DFT results

Ta₂ZrSi₃C₆ (P3m1, trigonal) was studied in HSE12s, where its computed energy gap equals 0.00 eV.

Within rVV10, CdPSeO2 (C2/m) is found to have a ΔE_f of -1.21 eV/atom.

TiWRuAl3 (Amm2) was studied in SevenNet-0 (machine-learned potential), where its shear modulus (VRH average) equals 26.84 GPa, its VRH-averaged elastic modulus E equals 76.32 GPa, its ν_VRH equals 0.422, its longitudinal acoustic velocity (polycrystalline average) equals 5.114 km s⁻¹, its v_t (polycrystal) equals 1.879 km s⁻¹ and its elastic-constant Debye temperature T_D equals 257.2 K.

InAl₂P₂As (P3m1, trigonal) (+1.5% (10-10) biaxial strain) was studied in GFN1-xTB (tight binding), where its mean atomic volume equals 23.5 A^3/atom.